Compound & Symmetry & Method & Remark & Energy of formation [eV/atom] \\
\hline
rhombohedral InGeSb$_{2}$ & R$\bar{3}$m & PET-OMat-S (machine-learned potential) & - & 0.10 \\
monoclinic SnPtS$_{2}$Se$_{2}$ & C2/m & PET-MAD-S 1.6+D3(BJ) (machine-learned potential) & - & -0.48 \\
monoclinic Zn$_{2}$ScPd$_{2}$ & C2/m & DFT (r2SCAN) & - & -0.66 \\
Hf3SSe5 & R3 & r2SCAN+D3(BJ)+SOC & doubtful: it includes the strain energy of another functional's geometry & -1.61 \\
tetragonal K$_{2}$PF$_{5}$ & I4mm & DFT (LDA) & - & -2.74 \\
cubic LaYCu$_{4}$ & F$\bar{4}$3m & DFT (PBEsol) & - & -0.08 \\
Nb2W2CN3 & Pmm2 & SOGGA & - & -0.68 \\
hexagonal Zr$_{3}$AuAl$_{3}$Si$_{2}$ & P$\bar{6}$2m & DFT (r2SCAN) & - & -0.68 \\